DFT results

TASK gives an N(Si)2(Ga) dangling-bond defect near the interfaces of Si3N4 with the polar faces of GaN (1.4 Å from the Ga-face GaN (0001) interface (interface 1) into the amorphous Si3N4) (remark: one site in one model; one charge is only metastable; the glass itself may hold the carrier; the same calculation in HSE06 missed its lab check) a defect transition level (0/-1) above EV of GaN of 0.11 eV.
r2SCAN meta-GGA predicts that an O vacancy near the SiO2/polar-GaN interfaces (2.5 Å from the Ga-face GaN (0001) interface (interface 1) into the amorphous SiO2, bonded to 2 Si) (remark: one site in one model; a lower state of another sort isn't counted; the defect moves or rebonds away from this site; a charge may be bound only by the small cell; the same calculation in HSE06 missed its lab check) has a defect transition level (+2/0) above EV of GaN of 1.08 eV.
r2SCAN meta-GGA gives a near-interface V_N in a pseudomorphic Al0.25Ga0.75N/GaN(0001) heterostructure (interface 1 (Al0.25Ga0.75N on Ga-polar GaN(0001)), 1.6 Å into the GaN) (remark: one site in one model; one charge is only metastable; the same calculation in HSE06 missed its lab check) a defect transition level (+3/+2) above EV of GaN of -0.09 eV, a defect transition level (+3/+1) above EV of GaN of -0.11 eV, a defect transition level (+2/+1) above EV of GaN of -0.12 eV, a defect transition level (+1/0) above EV of GaN of 2.41 eV and a defect transition level (0/-1) above EV of GaN of 2.57 eV.
TASK gives near-interfacial oxygen vacancy in the Al2O3/GaN(0001) system (2.7 Å from the Ga-face GaN (0001) interface (interface 1) into the amorphous Al2O3, bonded to 3 Al) (remark: one site in one model; one charge is only metastable; includes a wider rearrangement of the stack; a nearby site is lower; a lower state of another sort isn't counted; not converged with the cell's size; a lower structure may be missing; the same calculation in HSE06 missed its lab check) a defect transition level (+2/0) above EV of GaN of 3.13 eV.